{"compound": "WSSe", "space_group": "P-6m2", "system": "+1.5% biaxial strain parallel to (0001)", "method": "PBE+D3(BJ)", "strain-induced change in total energy [meV/atom]": 6.307, "half-trace of the in-plane stress tensor (compression negative) [GPa]": 3.757}
{"compound": "Mn6IrPt", "space_group": "P-6m2", "system": "+0.5% biaxial strain parallel to (0001)", "method": "PET-OMat-S (machine-learned potential)", "strain-induced change in total energy [meV/atom]": 0.681, "half-trace of the in-plane stress tensor (compression negative) [GPa]": 1.836}
{"compound": "MoWO6", "space_group": "P4mm", "system": "-1.5% strain applied along the [100] axis", "method": "DFT-PBEsol", "strain-induced change in total energy [meV/atom]": 2.102, "uniaxial tensile stress (negative in compression) [GPa]": -3.209}
{"compound": "titanium orthosilicate", "space_group": "F-43m", "system": "shear strain of +1.2% between the [110] and [001] directions", "method": "rigid-ion Morse (force field)", "strain-induced change in total energy [meV/atom]": 0.475, "shearing stress (τ) [GPa]": 0.630}
{"compound": "BST 50/50", "space_group": "Fm-3m", "system": "+3% biaxial strain parallel to (111), zero out-of-plane strain", "method": "rigid-ion Morse (force field)", "strain-induced change in total energy [meV/atom]": 26.74, "half-trace of the in-plane stress tensor (compression negative) [GPa]": 10.67}
{"compound": "MgCd2ZnTe4", "space_group": "I-4", "system": "+1% biaxial strain parallel to (001)", "method": "PET-OMat-S (machine-learned potential)", "strain-induced change in total energy [meV/atom]": 0.824, "half-trace of the in-plane stress tensor (compression negative) [GPa]": 0.394}
{"compound": "SiGe", "space_group": "R-3m", "system": "-0.75% biaxial strain parallel to (0001)", "method": "DFT-PBEsol", "strain-induced change in total energy [meV/atom]": 1.523, "half-trace of the in-plane stress tensor (compression negative) [GPa]": -1.492}
{"compound": "CdZnSSe", "space_group": "R3m", "system": "-0.5% biaxial strain parallel to (0001)", "method": "Stillinger-Weber (force field)", "strain-induced change in total energy [meV/atom]": 0.486, "half-trace of the in-plane stress tensor (compression negative) [GPa]": -0.671}
{"compound": "monoclinic Nb6C5", "space_group": "C2/m", "system": "+4.5% biaxial strain in the (010) plane", "method": "PET-OMat-S (machine-learned potential)", "strain-induced change in total energy [meV/atom]": 65.64, "half-trace of the in-plane stress tensor (compression negative) [GPa]": 17.57}
{"compound": "In2GaAl3P6", "space_group": "P-4m2", "system": "-3% biaxial strain parallel to (110), zero out-of-plane strain", "method": "GFN1-xTB (tight binding)", "strain-induced change in total energy [meV/atom]": 21.85, "half-trace of the in-plane stress tensor (compression negative) [GPa]": -5.446}
{"compound": "MgCdZn2O4", "space_group": "P3m1", "system": "-0.75% biaxial strain in the (0001) plane", "method": "DFT-PBEsol", "strain-induced change in total energy [meV/atom]": 0.874, "half-trace of the in-plane stress tensor (compression negative) [GPa]": -1.282}
{"compound": "Co3Pd", "space_group": "P-3m1", "system": "-1.5% strain applied along the [0001] axis", "method": "PET-OMat-S (machine-learned potential)", "strain-induced change in total energy [meV/atom]": 2.172, "uniaxial tensile stress (negative in compression) [GPa]": -3.857}
{"compound": "Sn2GeTe3", "space_group": "P-3m1", "system": "+1% biaxial strain parallel to (11-20)", "method": "DFT-PBE", "remark": "doubtful", "strain-induced change in total energy [meV/atom]": 1.781}
{"compound": "W2GeSi3", "space_group": "Amm2", "system": "-3% biaxial strain in the (100) plane", "method": "PET-OMAD-S (machine-learned potential)", "strain-induced change in total energy [meV/atom]": 45.28, "half-trace of the in-plane stress tensor (compression negative) [GPa]": -19.02}
{"compound": "SiO2", "space_group": "P6422", "system": "+1.5% uniaxial strain along [1-100]", "method": "DFT-PBE", "strain-induced change in total energy [meV/atom]": 1.236, "uniaxial tensile stress (negative in compression) [GPa]": 1.949}
{"compound": "In2Al5As5Sb2", "space_group": "R3m", "system": "+2% biaxial strain in the (0001) plane, other dimensions held", "method": "PET-OMat-S (machine-learned potential)", "strain-induced change in total energy [meV/atom]": 8.593, "half-trace of the in-plane stress tensor (compression negative) [GPa]": 2.416}
{"compound": "Hf2Ti2CN3", "space_group": "Cm", "system": "+1.6% biaxial strain parallel to (001), zero out-of-plane strain", "method": "PET-MAD-S 1.6 (machine-learned potential)", "strain-induced change in total energy [meV/atom]": 9.815, "half-trace of the in-plane stress tensor (compression negative) [GPa]": 8.633}
{"compound": "HfZr3O8", "space_group": "Amm2", "system": "uniaxial ε_[100] = +1.5%, ε⊥ = 0", "method": "PET-OMAD-S (machine-learned potential)", "strain-induced change in total energy [meV/atom]": 2.761, "uniaxial tensile stress (negative in compression) [GPa]": 5.295}
{"compound": "HfTiZr2O8", "space_group": "I-42m", "system": "+1.5% biaxial strain parallel to (001)", "method": "DFT (r2SCAN)", "strain-induced change in total energy [meV/atom]": 7.901, "half-trace of the in-plane stress tensor (compression negative) [GPa]": 7.509}
{"compound": "Ge3Si3N8", "space_group": "P3", "system": "+2% biaxial strain parallel to (11-20)", "method": "DFT-PBEsol", "remark": "doubtful", "strain-induced change in total energy [meV/atom]": 10.37}
{"compound": "ZrTiSi2", "space_group": "Pmc21", "system": "+1.2% biaxial strain in the (001) plane", "method": "SevenNet-l3i5 (machine-learned potential)", "strain-induced change in total energy [meV/atom]": 3.370, "half-trace of the in-plane stress tensor (compression negative) [GPa]": 2.665}
{"compound": "rock-salt zinc monoxide", "space_group": "Fm-3m", "system": "shear strain of +1.5% between the [110] and [001] directions", "method": "rigid-ion Morse (force field)", "strain-induced change in total energy [meV/atom]": 0.786, "shearing stress (τ) [GPa]": 1.854}
{"compound": "disodium molybdate", "space_group": "Fd-3m", "system": "-1.5% biaxial strain parallel to (111)", "method": "PET-MAD-S 1.6 (machine-learned potential)", "strain-induced change in total energy [meV/atom]": 1.943, "half-trace of the in-plane stress tensor (compression negative) [GPa]": -1.601}
{"compound": "Ga2AlAs2Sb", "space_group": "Imm2", "system": "+1.5% uniaxial strain along [100]", "method": "PET-MAD-S 1.6 (machine-learned potential)", "strain-induced change in total energy [meV/atom]": 1.702, "uniaxial tensile stress (negative in compression) [GPa]": 1.438}